Formula  Space group  Case  Theory  Result
Sn₃SiO₈  No. 71  -  revPBE  softest optical mode frequency at q = 0 (negative if unstable) 96.08 cm⁻¹
Sr₂SnZrO₆  No. 25  -  SevenNet-0 (machine-learned potential)  softest optical mode frequency at q = 0 (negative if unstable) 42.56 cm⁻¹
PbSiBiSb  No. 160  -  DFT (LDA)  softest optical mode frequency at q = 0 (negative if unstable) 22.69 cm⁻¹
In₂SnSiO₇  No. 8  -  SevenNet-l3i5 (machine-learned potential)  softest optical mode frequency at q = 0 (negative if unstable) 78.78 cm⁻¹
lithium indium oxide (LiInO₂)  No. 65  -  DFT-PBEsol  softest optical mode frequency at q = 0 (negative if unstable) 54.83 cm⁻¹
GeSi₃  No. 31  +3% biaxial strain parallel to (010), zero out-of-plane strain  GFN1-xTB (tight binding)  softest optical mode frequency at q = 0 (negative if unstable) 86.54 cm⁻¹
Mg₂ZrTiO₆  No. 123  -  MACE-MPA-0 (machine-learned potential)  softest optical mode frequency at q = 0 (negative if unstable) -244.0 cm⁻¹
aluminum thiophosphate (AlPS₄)  No. 16  -  PBE+D3(BJ)  softest optical mode frequency at q = 0 (negative if unstable) 36.93 cm⁻¹; relative permittivity ε_r (electronic contribution, averaged over directions) 4.229; long-wavelength refractive index n_∞ averaged over polarisation directions 2.056
silicon diselenide (SiSe₂)  No. 122  constrained to the SiS₂ lattice  MACE-MPA-0+D3(BJ) (machine-learned potential)  softest optical mode frequency at q = 0 (negative if unstable) 98.76 cm⁻¹
AgBS₂  No. 160  -  PET-OMAD-S (machine-learned potential)  softest optical mode frequency at q = 0 (negative if unstable) 58.69 cm⁻¹
Zn2STe  P3m1  -  DFT-PBE  softest optical mode frequency at q = 0 (negative if unstable) 49.53 cm⁻¹
CoPdSi₄  No. 123  -  DFT-PBEsol  softest optical mode frequency at q = 0 (negative if unstable) 145.8 cm⁻¹
KLuS2  R-3m  -  DFT-PBEsol  softest optical mode frequency at q = 0 (negative if unstable) 102.2 cm⁻¹
Ni4SiGe3  Pmn21  -  PET-OMat-S (machine-learned potential)  softest optical mode frequency at q = 0 (negative if unstable) 97.25 cm⁻¹
CuAu₂TeS₃I  No. 8  -  DFT-PBE  softest optical mode frequency at q = 0 (negative if unstable) 11.62 cm⁻¹
Cs₂AgScF₆  No. 225  constrained to the Cs₂AgGaF₆ lattice  MACE-MPA-0 (machine-learned potential)  softest optical mode frequency at q = 0 (negative if unstable) 67.67 cm⁻¹
Mg₃ZnO₄  No. 166  ε_[112̄0] = -0.5%, uniaxial  rigid-ion Morse (force field)  softest optical mode frequency at q = 0 (negative if unstable) 131.0 cm⁻¹
hafnium silicon selenide (HfSiSe)  No. 129  +2% (001) biaxial strain  PBE+D3(BJ)-ATM+SOC  softest optical mode frequency at q = 0 (negative if unstable) 89.44 cm⁻¹
SnSiSSe₃  -  isolated sheet, constrained to the SnGeSSe₃ lattice  DFT (r2SCAN)  softest optical mode frequency at q = 0 (negative if unstable) 92.92 cm⁻¹
Cu₂Al₃  No. 164  +0.8% (0001) biaxial strain  DFT-PBE  softest optical mode frequency at q = 0 (negative if unstable) 109.6 cm⁻¹
indium(III) chloride (InCl₃)  -  isolated sheet  DFT-PBEsol  softest optical mode frequency at q = 0 (negative if unstable) 66.29 cm⁻¹
CuPt-ordered Ga2AsSb  R3m  on the lattice of Al2AsSb  DFT-PBEsol  softest optical mode frequency at q = 0 (negative if unstable) 48.58 cm⁻¹
Y₂Sc₂AlN₅  No. 160  -  PET-OMAD-S (machine-learned potential)  softest optical mode frequency at q = 0 (negative if unstable) 101.9 cm⁻¹
AuZnGa  No. 216  -  MACE-MPA-0 (machine-learned potential)  softest optical mode frequency at q = 0 (negative if unstable) 129.8 cm⁻¹
Al₄C₂Sn  No. 160  -  PET-MAD-S 1.6 (machine-learned potential)  softest optical mode frequency at q = 0 (negative if unstable) 14.64 cm⁻¹
Pd₆SnGeSi  No. 174  -  MACE-MPA-0 (machine-learned potential)  softest optical mode frequency at q = 0 (negative if unstable) 46.21 cm⁻¹
Ge₂Si  No. 12  -0.5% (001) biaxial strain  Tersoff (force field)  softest optical mode frequency at q = 0 (negative if unstable) 142.4 cm⁻¹
HfZrC₂  No. 166  +2% (0001) biaxial strain  DFT (r2SCAN)  softest optical mode frequency at q = 0 (negative if unstable) 150.1 cm⁻¹
WC-type VN  P-6m2  -  optB88-vdW  softest optical mode frequency at q = 0 (negative if unstable) 534.4 cm⁻¹
Ag₂ZnSnO₄  No. 164  -  MACE-MPA-0 (machine-learned potential)  softest optical mode frequency at q = 0 (negative if unstable) 23.70 cm⁻¹
Sc₂AlGaP₄  No. 123  -  PET-MAD-S 1.6 (machine-learned potential)  softest optical mode frequency at q = 0 (negative if unstable) -55.79 cm⁻¹
CdZnO₂  No. 123  -  DFT-PBE  softest optical mode frequency at q = 0 (negative if unstable) -120.2 cm⁻¹